First-principles data

Within DD-PBE0 on HSE06 geometries, Si on C's site next to interstitial H in 4H-SiC (space group P63mc) (4H polytype, charge 0, spin 1/2, on the hexagonal site of C, about Cs symmetry) (remark: this charge is never the stable one) is found to have a combined contribution of all carbon atoms to the net spin magnetisation of 0.23 electrons, a combined contribution of all hydrogen atoms to the net spin magnetisation of 0.25 electrons and a combined contribution of all silicon atoms to the net spin magnetisation of 0.52 electrons.